First-principles data

Task: estimate the rev-vdW-DF2 result for the band of the Hf-O stretch of OH bonded to Hf (one mode per cell) at the reacting site after the step (O)2Hf(NEtMe)2* + H2O → (O)2Hf(NEtMe)(OH)* + HNEtMe (earlier: Hf(NEtMe)4 binds at O-H and loses NEtMe as HNEtMe, then the grafted group loses NEtMe as HNEtMe to another O-H) on SiO2 (amorphous, surface OH: 4.1 nm⁻²) (cell area 1.5 nm²) (remark: not checked against measurements; one small patch, and a learned potential made the glass; the product may have lower forms; less sure, as it couples to atoms that were held).
Answer: infrared intensity per cell for polarization perpendicular to the surface 3.4 km/mol